First-principles data

compound	symmetry	theory	result
SnZn2Ag5	I4/mmm, #139	r2SCAN meta-GGA	Bader partial charge averaged over Ag sites -0.17 e; Bader partial charge averaged over Zn sites 0.26 e; Bader partial charge averaged over Sn sites 0.31 e
Sc4NiRh2Ag	R-3m	r2SCAN meta-GGA	Bader partial charge averaged over Sc sites 1.54 e; Bader partial charge averaged over Ni sites -1.29 e; Bader partial charge averaged over Rh sites -1.89 e; Bader partial charge averaged over Ag sites -1.11 e
HfP2O7	Pa-3	r2SCAN meta-GGA	Bader partial charge averaged over Hf sites 2.89 e; Bader partial charge averaged over P sites 3.95 e; Bader partial charge averaged over O sites -1.54 e
ZrCu2TeSeS	C2/m, #12	r2SCAN meta-GGA	Bader partial charge averaged over Cu sites 0.30 e; Bader partial charge averaged over Zr sites 1.91 e; Bader partial charge averaged over Te sites -0.74 e; Bader partial charge averaged over Se sites -0.73 e; Bader partial charge averaged over S sites -1.04 e
Au6SnSb2	Fdd2	r2SCAN meta-GGA	Bader partial charge averaged over Au sites -0.33 e; Bader partial charge averaged over Sn sites 0.83 e; Bader partial charge averaged over Sb sites 0.58 e
CeFe3(BO3)4	R32	r2SCAN+U	Bader partial charge averaged over Ce sites 2.25 e; Bader partial charge averaged over Fe sites 2.02 e; Bader partial charge averaged over B sites 2.42 e; Bader partial charge averaged over O sites -1.50 e
ordered Sn0.5Ge0.25Si0.25	I-42d, #122	r2SCAN meta-GGA	Bader partial charge averaged over Sn sites 0.32 e; Bader partial charge averaged over Ge sites -0.37 e; Bader partial charge averaged over Si sites -0.27 e
RaCrP2O8	C2/m, #12	r2SCAN+U	Bader partial charge averaged over Ra sites 1.75 e; Bader partial charge averaged over Cr sites 2.19 e; Bader partial charge averaged over P sites 3.88 e; Bader partial charge averaged over O sites -1.46 e
YSc12Zr5	C2/m	r2SCAN meta-GGA	Bader partial charge averaged over Y sites 0.79 e; Bader partial charge averaged over Sc sites 0.53 e; Bader partial charge averaged over Zr sites -1.40 e
GaY2	Pnma, #62	r2SCAN meta-GGA	Bader partial charge averaged over Y sites 1.28 e; Bader partial charge averaged over Ga sites -2.56 e
Tl2KBSe3	P2_1/m, #11	r2SCAN+rVV10	Bader partial charge averaged over K sites 0.83 e; Bader partial charge averaged over Tl sites 0.51 e; Bader partial charge averaged over B sites 0.93 e; Bader partial charge averaged over Se sites -0.92 e
AlGa6Ag	P-1, #2	r2SCAN meta-GGA	Bader partial charge averaged over Ag sites -0.37 e; Bader partial charge averaged over Ga sites -0.12 e; Bader partial charge averaged over Al sites 1.06 e
FeSnF6·6H2O	R-3, #148	r2SCAN+U+rVV10	Bader partial charge averaged over Fe sites 1.58 e; Bader partial charge averaged over Sn sites 2.84 e; Bader partial charge averaged over O sites -1.26 e; Bader partial charge averaged over H sites 0.64 e; Bader partial charge averaged over F sites -0.76 e
CaZn2Ga2	I4/mmm	r2SCAN meta-GGA	Bader partial charge averaged over Ca sites 1.39 e; Bader partial charge averaged over Zn sites -0.14 e; Bader partial charge averaged over Ga sites -0.56 e
Er2(CO3)3	I213	r2SCAN meta-GGA	Bader partial charge averaged over Er sites 2.31 e; Bader partial charge averaged over C sites 2.39 e; Bader partial charge averaged over O sites -1.31 e
CuAu-type In0.5Ga0.5As	-	r2SCAN+rVV10	Bader partial charge averaged over In sites 0.82 e; Bader partial charge averaged over Ga sites 0.77 e; Bader partial charge averaged over As sites -0.80 e
BaSb2Se4	P2_1/c, #14	r2SCAN+rVV10	Bader partial charge averaged over Ba sites 1.48 e; Bader partial charge averaged over Sb sites 1.00 e; Bader partial charge averaged over Se sites -0.87 e
TiCrCuSe4	Imma, #74	r2SCAN meta-GGA	Bader partial charge averaged over Cu sites 0.49 e; Bader partial charge averaged over Cr sites 1.26 e; Bader partial charge averaged over Ti sites 1.73 e; Bader partial charge averaged over Se sites -0.87 e
ordered TiTe0.5Se1.5	Pm, #6	r2SCAN+rVV10	Bader partial charge averaged over Ti sites 1.64 e; Bader partial charge averaged over Te sites -0.61 e; Bader partial charge averaged over Se sites -0.89 e
Ba7B4S13	C2/c, #15	r2SCAN+rVV10	Bader partial charge averaged over Ba sites 1.50 e; Bader partial charge averaged over B sites 1.72 e; Bader partial charge averaged over S sites -1.34 e
PuPbCsCl6	C2, #5	r2SCAN+U	Bader partial charge averaged over Cs sites 0.91 e; Bader partial charge averaged over Pb sites 1.35 e; Bader partial charge averaged over Pu sites 2.07 e; Bader partial charge averaged over Cl sites -0.72 e
CrVSe3	R-3	r2SCAN meta-GGA	Bader partial charge averaged over Cr sites 1.24 e; Bader partial charge averaged over V sites 1.40 e; Bader partial charge averaged over Se sites -0.88 e
InGeO3	P-31m, #162	r2SCAN meta-GGA	Bader partial charge averaged over In sites 2.00 e; Bader partial charge averaged over Ge sites 1.87 e; Bader partial charge averaged over O sites -1.29 e
Pd9Cu2Au	P4/mmm	r2SCAN meta-GGA	Bader partial charge averaged over Pd sites -0.05 e; Bader partial charge averaged over Cu sites 0.32 e; Bader partial charge averaged over Au sites -0.15 e
Mn5Se8	P-3m1, #164	r2SCAN meta-GGA	Bader partial charge averaged over Mn sites 1.18 e; Bader partial charge averaged over Se sites -0.74 e
C11H16Cl2N2O2Zn	P-1	r2SCAN+rVV10	Bader partial charge averaged over N sites -1.22 e; Bader partial charge averaged over H sites 0.15 e; Bader partial charge averaged over Zn sites 1.22 e; Bader partial charge averaged over C sites 0.24 e; Bader partial charge averaged over O sites -1.21 e; Bader partial charge averaged over Cl sites -0.69 e
C10H14CuN2O6Se	P-1, #2	r2SCAN+rVV10	Bader partial charge averaged over N sites -1.32 e; Bader partial charge averaged over H sites 0.34 e; Bader partial charge averaged over Cu sites 1.19 e; Bader partial charge averaged over C sites 0.19 e; Bader partial charge averaged over O sites -1.21 e; Bader partial charge averaged over Se sites 2.02 e
K2RuOs3O12	C2	r2SCAN meta-GGA	Bader partial charge averaged over K sites 0.92 e; Bader partial charge averaged over Ru sites 2.07 e; Bader partial charge averaged over Os sites 2.59 e; Bader partial charge averaged over O sites -0.97 e
Ca2Al2SiO7	P21	r2SCAN meta-GGA	Bader partial charge averaged over Ca sites 1.65 e; Bader partial charge averaged over Al sites 2.56 e; Bader partial charge averaged over Si sites 3.31 e; Bader partial charge averaged over O sites -1.67 e
CuLuBaSe2S	Cmcm, #63	r2SCAN meta-GGA	Bader partial charge averaged over Ba sites 1.47 e; Bader partial charge averaged over Lu sites 1.93 e; Bader partial charge averaged over Cu sites 0.37 e; Bader partial charge averaged over Se sites -1.24 e; Bader partial charge averaged over S sites -1.28 e
Pt6CaB4	P-3m1, #164	r2SCAN meta-GGA	Bader partial charge averaged over Ca sites 1.57 e; Bader partial charge averaged over Pt sites -0.46 e; Bader partial charge averaged over B sites 0.29 e
AsSe	P2_12_12_1, #19	r2SCAN+rVV10	Bader partial charge averaged over As sites 0.40 e; Bader partial charge averaged over Se sites -0.40 e